First-principles data

compound & symmetry & method & result \\
\hline
FrGaSe$_2$O$_8$ & C2/m, no. 12 & r2SCAN+SOC & SOC-induced valence-band spin splitting 0.00 meV; VB spin-splitting coefficient α 0.00 eV Å; CB spin splitting 0.00 meV; spin-splitting parameter α of the conduction band 0.00 eV Å \\
BiIrS (bismuth iridium sulfide) & Pca2$_1$, no. 29 & r2SCAN meta-GGA & first-neighbor distance r(Ir–S) 2.42 Å; first-neighbor distance r(Bi–S) 2.62 Å \\